Task: estimate the r2SCAN result for interstitial O at the B core of the 90° Shockley partial in BAs (F-43m) (Burgers vector 1/6⟨112⟩, line along ⟨110⟩, glide plane (111), core structure: glide set, with the double-period reconstruction, one defect per 13.5 Å of line).
Answer: nearest-neighbour distance of O in the bulk, charge state 0 1.38 angstrom, Löwdin charge of O in the bulk, charge state 0 -0.59 e and ΔV<sub>rel</sub> (bulk, q = 0) 12.5 Å3

Q: What does r2SCAN+rVV10//rev-vdW-DF2 give for CH<sub>3</sub>CH<sub>2</sub>I(ads) on Ru(0001) precovered with cyclopentadienyl (Cp) groups at 1.9 per nm² (1.59 nm² cell) (remark: the same calculation in rev-vdW-DF2 missed its lab check on clean surfaces; the clean surface's cell may differ in width)?
A: The change in adsorption energy relative to the clean surface (positive = weaker binding) is 0.19 eV.

Q: What does r2SCAN+rVV10 give for a Si atom (in SiH; bonded to H, and to 4 W of the surface) of the adsorbed product of the step SiH2* → SiH* + H* (earlier: SiH4 dissociates at its bond to H, then the fragment gives H to the face) on bare W(110) (coverage 0.88 per nm²) (remark: the product may have lower forms)?
A: The bond length d(Si-H) is 1.49 angstrom, the distance from Si to the nearest surface W atom is 2.45 angstrom, the distance from Si to the farthest surface W atom bonded to it is 2.84 angstrom and the z coordinate relative to the highest non-hydrogen atom of the slab without adsorbate is 1.8 angstrom.

Q: What does harmonic transition-state theory on optB88-vdW//rev-vdW-DF2 give for the reaction HCOOH* → COOH* + H* on Mo(321) precovered with 9.0 CO per nm² (1.11 nm² cell) (remark: the same calculation in rev-vdW-DF2 missed its lab check on clean surfaces' barriers; the layer rearranges into a higher form than its reference, and a lower one may exist; the layer has a lower arrangement that the search missed; the search may have missed a lower arrangement of the layer)?
A: The log10 of the reverse rate constant in s⁻¹ at 300 °C, per site at unit coverages is 5.4.

Q: What does rev-vdW-DF2 give for one calcium atom on an unsupported 1H-phase NbS<sub>2</sub> monolayer with one sulfur vacancy on the upper side (where it lands from above, in a periodic sheet of 47 atoms)?
A: The φ on the metal-atom side is 4.68 eV.

Q: What does DD-PBE0 on HSE06 geometries give for an indium–scandium defect pair (InHf–ScHf) in monoclinic HfO<sub>2</sub> (#14) (charge -1, spin 1/2, about C1 symmetry, nucleus: O with 2 Hf at 2.05 to 2.07 Å and 1 Sc at 2.15 Å, 2.4 Å from the atom with the most spin) (remark: a lower, rearranged state exists)?
A: The isotropic ¹⁷O hyperfine constant A<sub>iso</sub> is -38.7 MHz, the uniaxial hyperfine constant b of the oxygen-17 nucleus (A∥ = a + 2b) is -35.8 MHz, the ¹⁷O quadrupole coupling constant is -3.46 MHz and the ∫(ρ↑ − ρ↓) dV over the atom's Voronoi cell is 0.218 electrons.

Q: What does PBEsol give for substitutional P on the Nb site at the 1/2⟨111⟩ screw dislocation in Nb (#229) (Burgers vector 1/2⟨111⟩, line along ⟨111⟩, one defect per 8.5 Å of line) (remark: the same calculation in r2SCAN missed its lab check in other metals)?
A: The binding energy to the dislocation (positive = attractive) is 0.51 eV.

Q: What does r2SCAN give for dissolved Zn in WC (P-6m2) (rich limits set by the pure elements or spontaneous vacancies, ignoring other compounds) (remark: not checked against measurements)?
A: The equilibrium E<sub>a</sub> for interstitial diffusion from the ground-state site, W-rich is 5.72 eV and the equilibrium E<sub>a</sub> for interstitial diffusion from the ground-state site, C-rich is 6.19 eV.

Task: estimate the r2SCAN result for wurtzite ZnS alloyed with Mg at 41.7% of the cation sites (stress-free, one quasi-random Zn28Mg20S48 cell) (remark: not checked against measurements).
Answer: stiffened longitudinal acoustic velocity along c 6.19 km s⁻¹

Task: estimate the HSE06 result for a Si dangling bond backed by two C and one N near the nitrided SiO<sub>2</sub>/4H-SiC(11-20) interface (0.6 Å into the 4H-SiC from interface 1, total charge 0, reaction: Si-H + NH3 → Si-NH2 + H2) (remark: one path at one site in one model; the bonds that change differ from those named; not checked against measurements).
Answer: forward reaction barrier 0.84 eV, reverse activation energy 1.42 eV and reaction energy ΔE<sub>r</sub> (E<sub>FS</sub> − E<sub>IS</sub>) -0.58 eV

Q: What does HISS give for a Ge DB backed by three Ge atoms near the Ge(001)/HfO<sub>2</sub> interface (0.7 Å into the Ge from interface 2, the lower (001) face of Ge against HfO2, total charge 0, reaction: Ge• + HF → Ge-F + H) (remark: one path at one site in one model; the released atom ends up bonded, not free; an end point may not be fully relaxed; not checked against measurements)?
A: The forward reaction barrier is 0.14 eV.

Task: estimate the HSE06 result for a sulfur–vacancy defect pair (SN–VN) in cubic BN (charge +1, spin 1/2, about Cs symmetry, nucleus: B with 4 N at 1.55 to 1.57 Å, 2.45 Å from the atom with the most spin, mean of 2 alike) (remark: a lower, rearranged state exists; in a test radical the isotropic part was over 25% off the all-electron value).
Answer: smallest-magnitude principal value of the ¹¹B hyperfine tensor 7.14 MHz, principal ¹¹B hyperfine coupling constant with the second-largest absolute value 7.37 MHz, principal ¹¹B hyperfine coupling constant with the largest absolute value 10.4 MHz and core-polarization correction to the ¹¹B Fermi-contact hyperfine coupling -0.71 MHz